Simulation summary

Within PET-OMAD-S (machine-learned potential), GaAlSb2 in #115 is found to have a cell volume per atom of 28.8 Å^3/atom. Ti2SiGe in #12 (biaxial ε∥ = -3.6%, (010) plane) was studied in DFT (PBEsol), where its lattice constant a equals 4.208 Å, its b equals 3.780 Å, its c lattice constant equals 7.252 Å, its mass per unit volume equals 5.677 g/cm³, its average nearest-neighbor distance equals 2.596 Å and its min. Ge–1NN distance equals 2.666 Å.